{"compound": "Sr₃Cd₃Si₄O₁₄", "space_group": "#1", "method": "r²SCAN", "ΔE_f [eV per atom]": -2.72}
{"compound": "TlGa₁₅As₁₆ (thallium gallium arsenide)", "space_group": "#217", "method": "r²SCAN", "ΔE_f [eV per atom]": -0.41}
{"compound": "Ca₁₇CuMo₅ReO₃₆", "space_group": "#1", "method": "r²SCAN", "ΔE_f [eV per atom]": -2.83}
{"compound": "(COS)(CO2)5", "space_group": "P21", "method": "r2SCAN+rVV10", "ΔE_f [eV per atom]": -1.23}